Calculated properties

According to DFT-PBEsol, wurtzite-derived ZnSiN2(100) surface (slab thickness = 10.5 Å) has a CBM depth below vacuum of 3.54 eV.
At the DFT-PBEsol level, a nanosheet of BiSbTe3 (+0.8% in-plane biaxial strain) shows a CBM depth below vacuum of 4.52 eV.
According to HSE06@PBE, SnGeSiN4(010) surface (space group P2_1/m, No. 11) (slab thickness = 6.2 Å) has a CBM depth below vacuum of 4.88 eV.
According to DFT-PBEsol, the (110) surface of Pb2Sn4Se3Te3 (space group P2/m) (7.6 Å film) has a CBM depth below vacuum of 4.36 eV.
According to DFT-PBEsol, 4H-SiC(10-10) surface (8.0 Å layer with hydrogen surface passivation) has a CBM depth below vacuum of 2.37 eV.
At the DFT (LDA) level, ordered PbS0.6Te0.4(11-20) surface (space group R-3m, No. 166) (slab thickness = 8.6 Å) shows a CBM depth below vacuum of 3.92 eV.
At the PBE+D3(BJ) level, CsRbSnBr6(110) surface (space group F-43m, No. 216) (slab thickness = 7.9 Å) shows a CBM depth below vacuum of 4.69 eV.
At the DFT-PBEsol level, a (111) slab of gray tin (Sn) (7.5 Å layer with hydrogen surface passivation) shows a CBM depth below vacuum of 4.38 eV.
At the DFT (LDA) level, Cd2Zn3S3Se2(11-20) surface (space group R3m, No. 160) (slab thickness = 8.0 Å) shows a CBM depth below vacuum of 4.16 eV.
At the HSE06@PBE level, a sheet of Hf4S3Se5 (space group Cm) (2 layers) shows a CBM depth below vacuum of 4.72 eV.
According to r²SCAN+rVV10, epsilon-Lu2S3(0001) surface (slab thickness = 12.0 Å) has a CBM depth below vacuum of 4.86 eV.
According to DFT (r2SCAN), the (10-10) surface of wurtzite ZnS (space group P63mc) (6.6 Å film) has a CBM depth below vacuum of 3.30 eV. As measured, ZnS (zincblende, F-43m) has an electron affinity of 3.9 eV.
At the PBE+D3(BJ) level, a nanosheet of 2H-PbI2 (1 ML) shows a CBM depth below vacuum of 3.74 eV.
According to HSE06@PBE, double perovskite LiBa2ReO6(110) surface (slab thickness = 11.4 Å) has a CBM depth below vacuum of 3.37 eV.
According to PBE0@PBE, the (010) surface of YIn2N3 (space group Immm) (7.2 Å film) has a CBM depth below vacuum of 3.08 eV.
At the WC level, InAlPAs(11-20) surface (space group R3m, No. 160) (slab thickness = 6.1 Å) shows a CBM depth below vacuum of 4.78 eV.